InNi3Sn2 (space group No. 191) was studied in r2SCAN, where its shear modulus equals 59 GPa and its Young's modulus equals 153 GPa. CsNbCl6 (space group C2/c) was studied in r2SCAN+rVV10, where its shear modulus equals 9 GPa and its Young's modulus equals 21 GPa. Within r2SCAN, CuPd4 (space group No. 87) is found to have a shear modulus of 54 GPa and a Young's modulus of 146 GPa. BaCuScTe3 (space group No. 63) was studied in r2SCAN, where its shear modulus equals 23 GPa and its Young's modulus equals 59 GPa.